Computed values

At the r²SCAN level, tetragonal HfAu3 (I4/mmm) shows a V/N of 18.0 Å³ per atom. At the r²SCAN level, orthorhombic BaYAgS3 (Cmcm) shows a V/N of 24.4 Å³ per atom.